1. a-SiO2 with an OH site density of 4.1 sites/nm², reaction O-[C3H9Si]* + Mn(iPr-amd)2 → O-Mn(iPr-amd)* + [C3H9Si]iPr-amd (Mn(iPr-amd)2 = bis(N,N'-diisopropylacetamidinato)manganese) at a full inhibitor layer of (dimethylamino)trimethylsilane (bound by SiMe3(NMe2) + H* → SiC3H9* + C2H7N; 2.8 per nm²), surface cell area 1.45 nm²: r2SCAN+rVV10 (remark: not checked against measurements; a higher saddle may lie on the way; an unconfirmed saddle; one patch of a glass that a learned potential made; the slab has a lower form) transition-state energy (relative to the separated reactants) 2.56 eV, activation barrier (from the adsorbed state) 3.42 eV
2. bare Cu(111), reaction Ru(acac)2(CO)2 → Ru(acac)(CO)2* + acac* (Ru(acac)2(CO)2 = bis(acetylacetonato)dicarbonylruthenium) at a full inhibitor layer of butanethiol (bound by BuSH → C4H9S* + ½ H2; 6.1 per nm²), 1.48 nm² cell: r2SCAN+rVV10 (remark: not checked against measurements; a surface atom is drawn up, over an unknown barrier; from a constrained structure, not a true saddle; its electronic state is in doubt) transition-state energy (relative to the separated reactants) 2.63 eV, activation barrier (from the adsorbed state) 3.03 eV, shift of the transition-state energy by the inhibitor (inhibited less uninhibited surface, each at its best site) 4.35 eV